Computed values

r2SCAN+rVV10 predicts that the reaction Nb-O + HF → Nb-F + H-O of one molecule with one Nb-O bond in amorphous phase of Nb2O5 (at one 1.83 Å bond picked as typical, with the attacked Nb bonded to 5 O, and the leaving O to 2 Nb at an angle of 136° to the bond, at the transition state) (remark: a learned potential made the glass; other bonds change too; the attacked bond doesn't fully break; a higher saddle may lie on the way) has an atoms-in-molecules (AIM) charge on the Nb undergoing attack of 2.85 e, a q_Bader(leaving O) of -1.21 e, a Bader effective charge of the F atom originating from the molecule of -0.72 e and a Bader effective charge of the H atom that undergoes transfer of 0.65 e.